DFT results

[PET-MAD-S 1.6 (machine-learned potential)] As2 Be1 Sn1 (R3m) (remark: without LO-TO splitting): top zone-centre optical mode = 457 cm^-1
[DFT-LDA] Bi2 Sb2 Se1 Te5 (Pm) (remark: without LO-TO splitting): top zone-centre optical mode = 162 cm^-1
[PET-OMat-S (machine-learned potential)] NbMnB2 (Amm2) (remark: without LO-TO splitting): top zone-centre optical mode = 782 cm^-1
[PET-OMat-S+D3(BJ) (machine-learned potential)] Be3 S2 Te2 Zn1 (R3m) (remark: without LO-TO splitting): top zone-centre optical mode = 619 cm^-1
[PET-OMat-S (machine-learned potential)] Bi2 Ni3 Sn2 (C2/m) (remark: without LO-TO splitting): top zone-centre optical mode = 195 cm^-1
[DFT (PBEsol)] Ge1 P2 Si1 (Cm) (remark: without LO-TO splitting): top zone-centre optical mode = 410 cm^-1
[MACE-MPA-0+D3(BJ) (machine-learned potential)] Ga5P4As (Cm) (remark: without LO-TO splitting): top zone-centre optical mode = 370 cm^-1
[PET-MAD-S 1.6 (machine-learned potential)] C5 Ta2 Ti1 W2 (I4/mmm) (remark: without LO-TO splitting): top zone-centre optical mode = 677 cm^-1
[MACE-MPA-0 (machine-learned potential)] Mn1 P2 Ru1 (Pmc21) (remark: without LO-TO splitting): top zone-centre optical mode = 367 cm^-1
[DFT (PBEsol)] SrSi2 (P-3m1) (remark: without LO-TO splitting): top zone-centre optical mode = 417 cm^-1
[PET-OMat-S (machine-learned potential)] N5 Nb2 Ti3 (Immm) (remark: without LO-TO splitting): top zone-centre optical mode = 561 cm^-1
[DFT (PBE)] Ag1 Cu1 Zn3 (P3m1) (remark: without LO-TO splitting): top zone-centre optical mode = 219 cm^-1
[DFT (PBE)] Ca1 Ga2 Ge1 Te1 (P63mc) (remark: without LO-TO splitting): top zone-centre optical mode = 236 cm^-1
[DFT (PBE)] Nb1 Ru2 Ta1 (P4/mmm) (remark: without LO-TO splitting): top zone-centre optical mode = 199 cm^-1
[SevenNet-l3i5 (machine-learned potential)] V2CO (R-3m) (remark: without LO-TO splitting): top zone-centre optical mode = 702 cm^-1
[DFT (PBEsol)] MgZnSe2 (R3m) (remark: without LO-TO splitting): top zone-centre optical mode = 293 cm^-1